Calculated properties

compound; case; functional; remark; result
gaseous GeMe2(tBu); name: (tert-butyl)dimethylgermanium; binary-encounter-Bethe (BEB) theory on G0W0 levels//ωB97X-D3(BJ); not checked against measurements; position of the maximum in the electron ionisation cross-section 68 eV
amorphous In-Ga-Zn oxide (In:Ga:Zn = 2:1:2); "O atom (of a hydroxyl; neighbours Zn at 1.92 Å (which has 4 O), In at 2.46 Å (4 O), In at 2.59 Å (6 O); H at 0.992 Å; 0.99 Å from the defect) at interstitial H (charge -1; as a hydroxyl; nearest metals Zn at 2.5 Å, In at 2.8 Å, In at 3.0 Å, In at 3.1 Å and Zn at 3.2 Å)"; DFT-r2SCAN; "such values missed their lab check; a learned potential made the glass; metals trap two of the electrons, and in HSE06 such forms are almost never as stable as charge +1"; "nuclear quadrupole coupling constant C_Q of ¹⁷O -4.41 MHz; η_Q 0.82"